Calculated properties

monoclinic Ba4Se3SI4 (space group C2, no. 5) | PET-OMat-S (machine-learned potential) | cell volume per atom 40.8 A^3/atom
tetragonal YRu2P2 (space group I4/mmm, no. 139), +3.38% shear strain between [100] and [001] | PET-OMat-S (machine-learned potential) (remark: without LO-TO splitting) | highest phonon wavenumber at q = 0 (without LO–TO splitting) 407 cm-1
trigonal TiZrTaSe6 (space group P3m1, no. 156) | rVV10 | cell volume per atom 23.7 A^3/atom
V2AgGa (space group P4/mmm) | DFT (PBEsol) | elastic stiffness c13 128.2 GPa | elastic stiffness c33 248.3 GPa | elastic stiffness c44 110.2 GPa | ħω_p (directional average) 4.709 eV | intraband plasma frequency ωp (E ∥ ab) 5.201 eV | c-axis unscreened plasma energy 3.525 eV
cubic Ru4Cu3NiP4 (space group P-43m, no. 215), on the lattice of Ru4NiPd3P4 | PBEsol+DMFT | computed bandgap 0.00 eV
tetragonal VNbO5 (space group P4/nmm, no. 129) | r2SCAN+D3(BJ) | enthalpy of formation -2.55 eV/atom
LaNiCuGa (space group R3m), +3% uniaxial strain along [1-100] | MACE-MPA-0 (machine-learned potential) (remark: without LO-TO splitting) | highest phonon wavenumber at q = 0 (without LO–TO splitting) 199 cm-1
trigonal MgCd3Te4 (space group P3m1, no. 156) | DFT-LDA | enthalpy of formation -0.46 eV/atom
AlCu (space group I41/amd) | HISS | DOS near EF (about ±0.2 eV) 0.274 states/eV per atom | avg. Fermi velocity vF 10.64 10⁵ m/s
AgHgAlTe3 (space group Cm) | r2SCAN meta-GGA | enthalpy of formation -0.34 eV/atom
triclinic Cs2Ga2BrCl5 (space group P1, no. 1) | DFT (PBEsol) | me* 0.91 mₑ
Cs2KRbSe2 (space group P-4m2) | HSE06 hybrid DFT | maximum phonon frequency at Γ (simulation cell) 106.4 cm-1